First-principles data

Within the study of adsorption in HSE06+D4 (starting from r2SCAN's structures), the scheelite-type zirconium germanate (001) surface (slab: large) is found to have an energy of adsorption of NH3 from the D4-corrected HSE06 hybrid functional of -1.13 eV.